{"compound": "Co₂Sc₅Te", "space_group": "Fmmm", "system": "Bi-on-Sc substitution (4-fold site), substitution level 1/20", "method": "r2SCAN", "a-axis length [Å]": 9.888, "b-axis lattice constant [Å]": 9.700, "unit-cell parameter c [Å]": 13.38, "avg. dopant–NN distance (4 neighbors) [Å]": 2.780, "per-atom volume change ΔV/V_0 [%]": 0.931}
{"compound": "A15 AuTa₃", "space_group": "Pm3̄n", "system": "Lu-on-Au substitution, substitution level 1/8", "method": "MACE-MPA-0 (machine-learned potential)", "ΔE_sub [eV]": 1.7}
{"compound": "VMoMn4", "space_group": "F-43m", "system": "neutral V vacancy, 24-atom cell, from the pure elements", "method": "PBEsol", "E_form [eV]": 3.6}
{"compound": "P₃Y₂Zr", "space_group": "I4/mmm", "method": "PET-OMat-S (machine-learned potential)", "shear modulus (VRH average) [GPa]": 62.19, "Young's modulus (Voigt–Reuss–Hill average) [GPa]": 153.8, "elastic modulus C11 [GPa]": 172.5, "elastic modulus C12 [GPa]": 88.96, "elastic modulus C13 [GPa]": 27.84, "elastic modulus C33 [GPa]": 242.9}
{"compound": "nickel(II) orthosilicate (Ni₂SiO₄)", "space_group": "Fd3̄m", "system": "W-on-Ni substitution, with 12.5% tungsten", "method": "HSE06", "remark": "doubtful", "theoretical largest spacing between adjacent energy levels near the Fermi level [eV]": 1.138}
{"compound": "GaNTi₂ MAX phase", "method": "r2SCAN+SOC", "near-Fermi-level density of states (DOS, window half-width ≈ 0.4 eV) [states/eV per atom]": 0.416}
{"compound": "Cr₅N₄Ta₃", "space_group": "P4mm", "method": "LDA", "remark": "doubtful", "near-Fermi-level density of states (DOS, window half-width ≈ 0.4 eV) [states/eV per atom]": 0.462, "electron spin polarization in an energy window around E_F [%]": 13.74, "maximum atom-resolved spin moment [Bohr magnetons]": 1.672}
{"compound": "(0 1 0)-oriented AgAu₃Sr₂ surface", "space_group": "Cm", "system": "7.1-Å-thick slab", "method": "r2SCAN", "near-Fermi-level density of states (DOS, window half-width ≈ 0.2 eV) [states/eV per atom]": 0.378}
{"compound": "(0 1 0)-oriented Ag₂Se₂SnTe surface", "space_group": "Cmc2₁", "system": "7.5-Å-thick slab", "method": "PBEsol", "CBM depth below vacuum [eV]": 4.4}
{"compound": "Ca₂GeSnTe₄", "space_group": "P2/m", "system": "Ga-on-Sn substitution, substitution level 1/4", "method": "HSE06", "ΔE_sub [eV]": 0.7}
{"compound": "(0 0 1)-oriented CoCr₃ surface", "space_group": "Cmcm", "system": "8.0-Å-thick slab", "method": "optB88-vdW", "remark": "doubtful: it includes the strain energy of another functional's geometry", "surface energy [J/m²]": 3.1}
{"compound": "Co2NiAl3", "space_group": "P3m1", "system": "(11-20) surface, 6.7 Å film", "method": "HISS", "theoretical band gap [eV]": 0.0}